DFT results

Q: What does DFT-r2SCAN give for Ba3SrAu2O (space group P1) (remark: doubtful: it includes the strain energy of another functional's geometry)?
A: The configurational energy (Immm ordering taken as zero) is 11.86 meV/atom.

Task: estimate the DFT-PBEsol result for CaCo2Ga2 (space group I4/mmm).
Answer: bulk modulus 92 GPa

Task: estimate the MACE-MPA-0 (machine-learned potential) result for Pt4Ag3Sn (space group I4/mmm).
Answer: G_Hill 44.08 GPa, Young's modulus E in the Hill approximation 119.7 GPa, single-crystal elastic constant C11 187.8 GPa, single-crystal elastic constant C12 118.1 GPa, single-crystal elastic constant C13 121.8 GPa and single-crystal elastic constant C33 167.3 GPa

Q: What does PET-OMat-S (machine-learned potential) give for Rb2LaReN4 (space group I-4) (remark: doubtful: it relaxed to a cell whose proportions differ from the given one's by over 8%; without LO-TO splitting)?
A: The highest optical phonon frequency at Γ is 951 cm^-1.